Compound; Space group; System; Functional; Bandgap of the input band structure (HSE06 with SOC) [eV]
SrCdO2; R-3m; temperature: 600, bands: hse06, carriers: holes, doping: 21; r2SCAN's bands fitted to HSE06's (with spin-orbit coupling); 3.16
Ag2GeTe2Se; Cmc21; temperature: 600, bands: hse06, carriers: holes, doping: 19; r2SCAN's bands fitted to HSE06's (with spin-orbit coupling); 0.53
CsBiSb; C2/m; temperature: 600, bands: hse06, carriers: holes, doping: 19; r2SCAN's bands fitted to HSE06's (with spin-orbit coupling); 0.41
pyrite-type CdSe2; -; -; r2SCAN's bands fitted to HSE06's (with spin-orbit coupling); 1.47
GaSbTe; Pnma; temperature: 600, bands: hse06, carriers: electrons, doping: 19; r2SCAN's bands fitted to HSE06's (with spin-orbit coupling); 0.57
Te5S; C2; temperature: 300, bands: hse06, carriers: electrons, doping: 19; r2SCAN's bands fitted to HSE06's (with spin-orbit coupling); 0.81
MgZnAsI; P-3m1; temperature: 900, bands: hse06, carriers: electrons, doping: 19; r2SCAN's bands fitted to HSE06's (with spin-orbit coupling); 1.45
Sc5Pt2Au3PbSn2Bi2; Imm2; temperature: 300, bands: hse06, carriers: holes, doping: 19; r2SCAN's bands fitted to HSE06's (with spin-orbit coupling); 0.26